Calculated properties

According to r2SCAN, tetragonal bismuth oxyselenide (Bi2O2Se) in #139 has a minimum optical phonon frequency ω_min at the Γ point (imaginary modes negative) of 18.97 cm^-1.
According to r2SCAN, NbAu4 in I4/m has a cell length a of 6.409 Å, a cell length c of 4.237 Å, a density of 16.81 g cm⁻³, an average distance from each atom to its closest neighbor of 2.844 Å and an average distance from Au to its 12 nearest neighbors of 2.913 Å.
According to r2SCAN, RbBeCl3 in Cmc21 (+2.4% uniaxial strain along [001]) (remark: without LO-TO splitting) has a highest phonon wavenumber at q = 0 (without LO–TO splitting) of 632 cm^-1.
According to DD-r2SCANH, rhombohedral SnHfO3 in #160 (-4.5% biaxial strain in the (0001) plane) has a calculated energy band gap of 4.26 eV.
At the HSE06+D3(BJ) level, 3R-molybdenum disulphide in #160 (-1.6% biaxial strain in the (0001) plane) shows a calculated minimum vertical band gap of 2.429 eV.
At the PBEsol level, monoclinic Y4Te3SeS3 in #5 shows a conduction-band effective mass of 0.35 m₀.
According to LDA, tetragonal Ag3InAl2Se6 in #82 has a conduction-band effective mass of 0.10 m₀.
At the PET-OMAD-S (machine-learned potential) level, trigonal In2NP in #156 (at 1.5 GPa) shows a volume per atom of 19.8 Å³/atom.
According to HSE06+BSE, hexagonal CsSrCO3F in #187 (+0.75% biaxial strain in the (11-20) plane) has an exciton binding energy (lowest direct state) of 1.898 eV and a refractive index n at 589 nm with electron-hole interaction of 1.658.
According to r2SCAN, orthorhombic TiNb3B4 in #25 has an electron-phonon mass enhancement parameter λ of 0.237 and an electronic mean free path ℓ at room temperature of 12.99 nm.
At the r2SCAN+D4 level, trigonal AsSeCl in #156 shows a formation energy per atom of -0.43 eV atom⁻¹.
According to DD-RSH-CAM, cubic CaLu2O4 in #227 has a calculated energy band gap of 7.12 eV.
According to PBEsol, tetragonal MgRh2Al in #123 has a Debye temperature (elastic) of 490.4 K.
At the HISS level, rhombohedral Mg3Zr2 in #166 (+3% biaxial strain in the (0001) plane) shows a mean density of states in a window of roughly ±0.2 eV centred on E_F of 0.361 states/eV per atom, a total energy per atom referenced to zero strain of 19.91 meV atom⁻¹ and an average in-plane normal stress (+ tensile, − compressive) of 4.247 GPa.
At the r2SCAN level, tetragonal Co2HfSi2 in #139 (+2.4% shear strain between [100] and [001]) shows an average distance from each atom to its closest neighbor of 2.334 Å, a shortest Hf–neighbor distance in the first coordination shell of 2.838 Å and a largest Hf–ligand distance in the first coordination shell of 3.060 Å.
According to AM05, tetragonal ordered Sc0.5In0.5N in #115 has a calculated energy band gap of 1.34 eV.
At the LDA level, orthorhombic TiTaNbAl9 in #42 shows a formation energy per atom of -0.41 eV atom⁻¹.
According to LDA, Co2N in Pnnm (+1.8% shear strain between [010] and [100]) has a mean density of states in a window of roughly ±0.2 eV centred on E_F of 0.863 states/eV per atom.
At the GW (G0W0 from PBE) level, rhombohedral WSTe in #160 (at 2 GPa) shows a calculated energy band gap of 0.78 eV.
According to mBEEF, monoclinic Mo2ReSSe5 in #8 has a mean density of states in a window of roughly ±0.2 eV centred on E_F of 0.532 states/eV per atom.
According to optB88-vdW, tetragonal ordered In0.5Al0.5Zn in #123 (remark: doubtful) has a mean Fermi velocity ⟨v_F⟩ of 10.06 10⁵ m/s.
According to HSE06, monoclinic BaSr2Tl3S3Cl3 in #8 (+2% biaxial strain in the (001) plane, other dimensions held) has a calculated energy band gap of 3.33 eV.
At the BLYP level, hexagonal TiMoInC in #187 shows a formation energy per atom of -0.39 eV atom⁻¹.
At the HSE12s level, Sc6CuAuIn4 in I4/mmm shows a volume per atom of 21.3 Å³/atom.